compound, space group, system, method, remark, result
aminated m-HfO2(001) with 3.8 bridging NH2/nm² and 3.8 bridging OH/nm², -, "surface N atom (bonded to 2 H, and to O of the adsorbate; donating an H bond to O; 2.0 Å above the adsorbate-free surface's top heavy atom) beside reacted O3 (split into HO2 (with H from the slab, on Hf) and H2NO (with NH2 from the slab, with no bond to the surface)), coverage 0.95 per nm²", HSE06 ΔSCF on r²SCAN+rVV10 geometries, "its lab check passed, but had no case like this; the surface is metastable, as it has a lower form; other products may be lower; less sure, as electrons probably drifted into a level that the hole pulls down", "EB(N 1s) (adsorbate-free surface E_vac = 0, calibrated to one experimental line) 407.29 eV"
α-cristobalite SiO2(101) with a single-silanol density of 4.9 nm⁻², -, "band of the bend of OH bonded to Si (mixed with the Si-O stretch of OH bonded to Si; motion of the slab's own bonds; the lower in wavenumber of 2 such; one mode per cell) at the reacting site before the step O-SiMe3* + ZrCl4 → O-ZrCl3* + SiMe3Cl (earlier: SiMe3(NMe2) binds at O-H and loses NMe2 as HNMe2), 1.6 nm² cell", DFT-PBEsol, "not checked against measurements; rough, from few k-points", IR band intensity per simulation cell (sum over both field directions parallel to the surface) 44 km/mol
Ru, "P6_3/mmc, No. 194", "substitutional-interstitial Mo-O pair (Mo on the Ru site), 96-site supercell, 2.78 Å apart, sharing 3 host neighbours, O beside 4 Ru", PBEsol on rescaled r²SCAN geometries, not checked against measurements, pair binding energy (positive when binding is favorable) 0.016 eV
Al2Pt, "Fm-3m, No. 225", "Cl at an interstitial site (Cl_i), most stable site, Cl takes a site of Pt and pushes that atom out, Cl next to 8 Al, host Pt displaced off the lattice sites", DFT-r2SCAN, "rough, from a coarse k-mesh", defect relaxation volume 18.4 Å3
wurtzite AlN, "P6_3mc, No. 186", "vacancy–Mg defect pair (V_N–Mg_Al), charge +1, spin 1/2, about Cs symmetry, nucleus: Al with 4 N at 1.87 to 1.92 Å, 2.98 Å from the atom with the most spin, mean of 2 alike", PBEsol on HSE06 geometries, the isotropic part lacks core polarization, isotropic hyperfine parameter a for ²⁷Al 7.97 MHz; ²⁷Al anisotropic hyperfine constant b (A∥ = a + 2b) 0.56 MHz
wurtzite ZnO, "P6_3mc, No. 186", "N–Ag defect pair (N_O–Ag_Zn), charge 0, spin 1, about C1 symmetry, nucleus: O with 3 Zn at 1.93 to 1.94 Å and 1 Ag at 2.25 Å, 3.44 Å from the atom with the most spin", DFT-HSE06, the ground state is unsure, smallest-magnitude principal value of the ¹⁷O hyperfine tensor -1.51 MHz; intermediate-magnitude principal value of the ¹⁷O hyperfine tensor -2.74 MHz; ¹⁷O A-tensor eigenvalue of largest magnitude -15.0 MHz; A_iso^core(¹⁷O) 3.90 MHz
WSe2, -, "Se knock-on, 2H polytype, bonded to 3 W, 150-atom cell at 0 K, at r2SCAN+rVV10's lattice, kicked along [-1 0.24 0.76 0.03], 38° from pointing at a bonded neighbour, on a line that passes 1.0 Å from the Se atom 3.1 Å ahead, one trajectory after a recoil of 27.1 eV", PBEsol on r²SCAN geometries, not checked against measurements, trajectory maximum of E_pot − E_pot(perfect crystal) 18.85 eV
single Co adatom on the Ta_0.75Pb_0.25 top layer of Ta(110), -, -, r²SCAN+rVV10, "this method missed its lab check on metal adatoms; the adatom is metastable, as it's lower once it enters or rearranges the surface; functionals disagree on its spin; the added element's arrangement is assumed", adsorption energy relative to the free atom (negative = bound) -4.005 eV
"aqueous conversion of [MoO(C2H4NO2)(OH)2(H2O)] (distorted octahedral, doublet, ligand bound by 1 amine N and 1 carboxyl O) to [MoO(C2H4NO2)(OH)2] (square pyramidal, doublet, ligand bound by 1 amine N and 1 carboxyl O)", -, "balanced by liquid water; ligand, in any protonation state: glycinate", r²SCAN-D4/SMD//B3LYP-D4 with no outer waters, not checked against measurements, ΔG⦵ at 25 °C -11.0 kJ mol⁻¹
amorphous Ga-Zn oxide (Ga:Zn = 5:1), -, "Ga atom (bonded to 5 O at 1.87 to 1.99 Å), defect-free, quenched sample 5", r²SCAN with semicore states, such values missed their lab check; a learned potential made the glass, C_Q(⁷¹Ga) 23.5 MHz
"GaN(10-10):NH2,H (one NH2 per top Ga, one H per top N) + 4.1 HCl nm⁻²", -, 0.99 nm² cell, r²SCAN+rVV10, from a provisional projection, mean H-N ICOHP for added H bonded to 1 N -8.56 eV; mean hydrogen–nitrogen bond order (ICOBI) for added hydrogen bound to 1 N 0.77
product complex of the gas-phase ligand exchange Sb(N(CH3)2)3 + BH3 → SbH(N(CH3)2)2 + BH2N(CH3)2, -, singlet, PBE0-D3(BJ)//ωB97X-D3(BJ), not checked against measurements, ΔH(298 K) relative to separated reactants -230.9 kJ mol⁻¹
adsorbate-free Ni(111) surface, -, "ordered monolayer of the alkyne C20H38 (R-C≡CH → RCC* + ½ H2, R = octadecyl), 5.5 molecules per nm², 2 per cell", rev-vdW-DF2, this kind of calculation missed its lab check; such tilts were far too large, "average cant angle of the tails, measured from the surface normal 21.5 deg"
"bare CoSi2(111), ending in a Si-Co-Si trilayer", -, "ordered monolayer of the amine C18H39N (R-NH2 → RNH2*, R = octadecyl), 4.1 molecules per nm², 2 per cell", BEEF-vdW on rev-vdW-DF2 geometries, not checked against measurements; not every molecule is bonded to the surface, energy change per molecule on reaction of the gas with the uncoated surface (negative if energy is released) -1.57 eV
amorphous oxide of In and Zn in the atomic ratio 1:1, -, "O atom (neighbours Zn at 1.84 Å (which has 4 O), Zn at 1.86 Å (4 O), In at 2.05 Å (5 O); 3.91 Å from the defect) at interstitial H (charge -1; as H on metal; nearest metals Zn at 1.6 Å, In at 2.0 Å, Zn at 2.4 Å, Zn at 2.7 Å and Zn at 3.1 Å)", HSE06 on r²SCAN geometries, such values missed their lab check; a learned potential made the glass; usually not the lowest form at this charge; includes a lasting rearrangement of the glass, C_Q (e²qQ/h) of ¹⁷O 4.83 MHz; quadrupolar asymmetry 0.57
rutile TiO2, -, "substitutional Os on the Ti site (Os_Ti), net spin 2 μB at charge 0 and 1 μB at charge -1", DD-r²SCAN, depends on the cell's size; such values missed their lab check, "reorganization energy in charge state 0, from the optimized geometry of charge state -1 0.64 eV; electron–phonon coupling strength (Huang–Rhys factor) in charge state 0, from the geometry of charge state -1 18; 1D effective phonon energy ħΩ, charge 0, 0/-1 CCD 25 meV; reorganization energy in charge state -1, from the optimized geometry of charge state 0 0.56 eV; electron–phonon coupling strength (Huang–Rhys factor) in charge state -1, from the geometry of charge state 0 16; 1D effective phonon energy ħΩ, charge -1, 0/-1 CCD 24 meV"